First-principles data

According to ωB97X-D3(BJ), the gas-phase silylation reaction YCl3 + Si2Cl6 → Y(SiCl3)Cl2 + SiCl4 (remark: a species has a lower isomer; an atom bridges the metal and another atom in the product) has a reaction entropy at 298 K and 1 bar of 7.0 J/(mol K) and a zero-point contribution to the reaction enthalpy of -0.7 kJ/mol.

According to ωB97X-D3(BJ), the reaction of Ni(OH)Cl with H2O to form Ni(OH)2 and HCl in the gas phase has a reaction entropy at 298 K and 1 bar of -12.7 J/(mol K) and a zero-point contribution to the reaction enthalpy of -6.4 kJ/mol.

At the ωB97X-D3(BJ) level, the protolysis reaction TiF4(g) + CH3C(O)OH(g) → Ti(CH3C(O)O)F3(g) + HF(g) shows a reaction entropy at 298 K and 1 bar of -13.8 J/(mol K) and a zero-point contribution to the reaction enthalpy of -8.0 kJ/mol.

According to ωB97X-D3(BJ), the vapor-phase protonolysis CpRh(η⁴-C4H6) + CH3SH → Rh(CH2CHCHCH2)(CH3S) + CpH has a reaction entropy at 298 K and 1 bar of 12.1 J/(mol K) and a zero-point contribution to the reaction enthalpy of 1.8 kJ/mol.

At the ωB97X-D3(BJ) level, the gas-phase ligand exchange TaH2I3 + SiH4 → TaH3I2 + SiH3I shows a reaction entropy at 298 K and 1 bar of 36.4 J/(mol K) and a zero-point contribution to the reaction enthalpy of -2.6 kJ/mol.

At the ωB97X-D3(BJ) level, the homogeneous gas reaction MoCl5 + SiHCl → Mo(SiHCl2)Cl4 (bond insertion) (remark: an atom bridges the metal and another atom in the product) shows a reaction entropy at 298 K and 1 bar of -171.6 J/(mol K) and a zero-point contribution to the reaction enthalpy of 11.6 kJ/mol.

According to ωB97X-D3(BJ), the gas-phase abstraction Rh(C2H4)2(acac) + F → Rh(CH3C(O)CHC(CH2)O)(C2H4)2 + HF (acac: acetylacetonate) has a reaction entropy at 298 K and 1 bar of 17.4 J/(mol K) and a zero-point contribution to the reaction enthalpy of -10.4 kJ/mol.

At the ωB97X-D3(BJ) level, the vapor-phase conversion of BHCl2 and SiH4 into BH2Cl and SiH3Cl by exchange of ligands shows a reaction entropy at 298 K and 1 bar of 12.4 J/(mol K) and a zero-point contribution to the reaction enthalpy of 3.3 kJ/mol.

According to ωB97X-D3(BJ), gas-phase abstraction from SiH(CH3)3 by CH3 to form Si(CH3)3 and CH4 has a reaction entropy at 298 K and 1 bar of -3.3 J/(mol K) and a zero-point contribution to the reaction enthalpy of 15.5 kJ/mol.

According to ωB97X-D3(BJ), the gas-phase protolysis Al(CH3)3 + PH3 → Al(CH3)2(PH2) + CH4 has a reaction entropy at 298 K and 1 bar of 0.6 J/(mol K) and a zero-point contribution to the reaction enthalpy of 7.7 kJ/mol.

At the ωB97X-D3(BJ) level, the vapor-phase conversion of MoH2(O)Cl2 and BH3 into MoH3(O)Cl and BH2Cl by exchange of ligands shows a reaction entropy at 298 K and 1 bar of 15.5 J/(mol K) and a zero-point contribution to the reaction enthalpy of 1.8 kJ/mol.

At the ωB97X-D3(BJ) level, the gas-phase abstraction Pt(MeCp)(CH3)3 + Br → Pt(cyclo[C(CH2)CHCHCHCH])(CH3)3 + HBr shows a reaction entropy at 298 K and 1 bar of 25.3 J/(mol K) and a zero-point contribution to the reaction enthalpy of -19.4 kJ/mol.